Calculated properties

Formula; Symmetry; Theory; Remark; Result
GeNi2(001) surface; P4/nmm; r2SCAN meta-GGA; on (001), next to Ni; "r2SCAN activation energy for H2O dissociation from the gas phase 0.95 eV; r2SCAN H2O* dissociation barrier 1.48 eV; transition-state (TS) energy for H2O splitting at the r2SCAN level 0.95 eV; E_ads(dissociated H2O, adjacent fragments, r2SCAN) 0.59 eV"
zinc blende CGe; F-43m; r2SCAN meta-GGA; -; net magnetization 0.0 μB/atom